Calculated properties

Calculations on O6UV2(11-20) surface in P-31m, No. 162 (7.4 Å slab) with HSE06 yield a largest spin moment on one atom of 1.418 μB. With r²SCAN, we obtain for substitutional Cd on the In site in Ag2InMg8 in Imm2, No. 44 (1-in-4 replacement) a substitution energy of 0.10 eV. Calculations on Ag2Li2P2Sr(10-11) surface in R-3m, No. 166 (3.7 Å slab) with PET-MAD-S 1.6 (machine-learned potential) yield a surface energy of 1.01 J/m². With HSE06, we obtain for substitutional Bi on the Sc site in AsSc2Se in P63/mmc, No. 194 (25% Bi substitution) a density of states within about 0.4 eV of the Fermi level of 0.328 states/eV per atom. With HSE06, we obtain for a (100) film of Al2Ga2Mn3 (≈8-Å-thick layer with the outermost Al substituted by Tl, indices in the ordered crystal's lattice basis) (remark: doubtful) a work function of 4.29 eV. With HSE06, we obtain for Ag substituting for Cu in CuAl2O4 in Fd-3m (1 in 4) a net spin moment of the cell of 4 μB and a largest spin moment on one atom of 0.806 μB. With HSE06, we obtain for Sc2SeTe(11-20) surface in P-6m2, No. 187 (9.7 Å slab) a density of states within about 0.2 eV of the Fermi level of 0.478 states/eV per atom. Calculations on Li3Lu3SeS5 in Cm with HSE06 yield a density of 5.454 g/cm³, a mean distance to the nearest neighbour of 2.663 Å, a lattice constant a of 6.675 Å, a lattice constant b of 11.56 Å, a lattice constant c of 6.585 Å and a β of the conventional cell of 109.8 °.